Experimentally, ScPt (Pm-3m) has a Debye temperature of 227 K (CsCl type, calorimetric, extrapolated to 0 K). DFT (PBEsol) gives B2 ScPt (space group Pm-3m) a stiffness matrix element C44 of 58.77 GPa, a ν_H of 0.365, a v_L (polycrystal) of 4.282 km/s, a shear sound speed (polycrystalline) of 1.974 km/s and a Debye temperature derived from elastic moduli of 255.6 K.